* bare C54-TiSi2(001), dicarbonyl(cyclopentadienyl)(ethyl)ruthenium adsorbed, 1.57 nm² cell, gas at 10 Pa: transition-state theory on rev-vdW-DF2//r²SCAN+rVV10 (remark: not checked against measurements; includes a rearrangement of the surface; the adsorbed molecule has a nearly broken bond; the slab has a lower form) log10 θ_mol,eq (fractional, non-reactive) at 250 °C 0.0
* α-cristobalite SiO2(101) terminated by 4.9 non-geminal single silanol groups per nm², reaction O-Mg(C5H5)* + H2O + H2O → O-Mg(OH)* + CpH + H2O (co-reactant's ligand exchange; following O-H* + MgCp2 → O-Mg(C5H5)* + CpH; the grafted Mg is bonded to one O and one OH of the surface), 1.63 nm² cell: transition-state theory on ωB97M-V//r²SCAN+rVV10 with a CCSD(T) cluster correction (remark: r2SCAN+rVV10 missed its lab check on barriers; the products lie above the transition state) log10 of the surface reaction rate constant in s⁻¹, starting from the adsorbed state, at 100 °C -5.2, log10 of the surface reaction rate constant in s⁻¹, starting from the adsorbed state, at 200 °C -1.5, log10 of the surface reaction rate constant in s⁻¹, starting from the adsorbed state, at 300 °C 0.9, log10 of the surface reaction rate constant in s⁻¹, starting from the adsorbed state, at 400 °C 2.6
* perfect crystal of bcc Mo, pulled normal to (321) at 0 K with the lateral lattice held and no shear, in its smallest cell, which allows no slip, tension positive: DFT (PBEsol) σnn(ε = 0%) -0.2 GPa, σnn(ε = 3%) 11.8 GPa, σnn(ε = 6%) 21.1 GPa, σnn(ε = 9%) 28.2 GPa, σnn(ε = 12%) 33.8 GPa, σnn(ε = 15%) 37.8 GPa
* Nb(110) with 3.3 Cl per nm² on its terrace, etch step *NbCl + *Cl → NbCl2(g) (the Nb is an adatom, and takes Cl from the terrace), 1.23 nm² cell: rev-vdW-DF2//r²SCAN+rVV10 (remark: not checked against measurements; its electronic state is in doubt; the open-shell product is less sure) ΔE_rxn (to separated products) 5.29 eV